Simulation summary

crystal  space group  case  theory  remark  highest optical phonon frequency at Γ [cm^-1]
Pb2TiF8  C2/m  -  LDA  without LO-TO splitting  632
SrYCd₄  I-4m2, tetragonal  cell parameters taken from SrYGa₄  PBEsol  without LO-TO splitting  284
Nb2Si  I4/mcm  -  r²SCAN  without LO-TO splitting  421
D03 Cu₃Al  -  +1.5% strain applied along the [111] axis  AM05  without LO-TO splitting  304
CsScTe₂  Ama2, orthorhombic  -  PBEsol  without LO-TO splitting  315
ScPtF6  P-1  -  PBEsol  without LO-TO splitting  614
ordered Mg₀.₇₅Cd₀.₂₅Te  P-43m, cubic  4 GPa  PBEsol  without LO-TO splitting  298
Ti2Pt2GeSn  R3m  -  r2SCAN+D3(BJ)-ATM  without LO-TO splitting  297
CaAl₂C₂  P-3m1, trigonal  -  PBEsol  without LO-TO splitting  595
AlCl₂I  C2/m, monoclinic  -  r2SCAN+D3(BJ)  without LO-TO splitting  551
Y₃SiC  Pm-3m, cubic  cell parameters taken from Sc₃SiC  PBEsol  without LO-TO splitting  621
HfRh2Cu  P4/mmm  -  optPBE-vdW  without LO-TO splitting  206
CsSbF₆  Fm-3m, cubic  -  PBEsol  without LO-TO splitting  635
SnHgS₂  R-3m, rhombohedral  -  HSE06  doubtful: it relaxed to a cell whose proportions differ from the given one's by over 8%; without LO-TO splitting  357
GeSn₄C  Cm, monoclinic  -  PET-OMAD-S (machine-learned potential)  without LO-TO splitting  583
TiV2MoSe6  R3  -  r²SCAN  doubtful; without LO-TO splitting  261
BiTeF  P6₃mc, hexagonal  biaxial ε_∥ = +2%, (0001) plane  PBE0-1/3+SOC  without LO-TO splitting  208
Cd2Mg3ZnS6  P1  -  HSE06  without LO-TO splitting  355
ScZrRuZn  F-43m, cubic  -  PBEsol  without LO-TO splitting  236
TaRuCoCu  F-43m  -  PET-OMat-S (machine-learned potential)  without LO-TO splitting  199
La₂AuCu  Fm-3m, cubic  -  BEEF-vdW  without LO-TO splitting  94
GaNbO₄  C2/m, monoclinic  biaxial ε_∥ = +1.5%, (001) plane  PBEsol  without LO-TO splitting  901
ordered K₀.₅Na₀.₅SrBr₃  R3, rhombohedral  -  MACE-MPA-0+D3(BJ) (machine-learned potential)  without LO-TO splitting  150
In₂AlBP₄  Amm2, orthorhombic  -  HSE06  without LO-TO splitting  605
NaLi₂AsBr₆  R-3, rhombohedral  -  PBEsol  without LO-TO splitting  297
Cs₂CaCl₂I₂  I4/mmm, tetragonal  +1.5% strain applied along the [100] axis  PBEsol  without LO-TO splitting  252
ScHfAu4  P4/mmm  -  PBEsol  without LO-TO splitting  242
BaRh₂Zn₃  P6/mmm, hexagonal  -  PBEsol  without LO-TO splitting  238
Ti₃AlC  Pm-3m, cubic  -  PBEsol  without LO-TO splitting  709
Ti₄VIr₃  I4/mmm, tetragonal  -  PET-OMat-S (machine-learned potential)  without LO-TO splitting  331
Ba₂BiI  R-3m, rhombohedral  -  r²SCAN  without LO-TO splitting  103
Ti₄Ni₄In₂BiSb  I-4, tetragonal  biaxial ε_∥ = -0.5%, (001) plane  HSEsol  without LO-TO splitting  280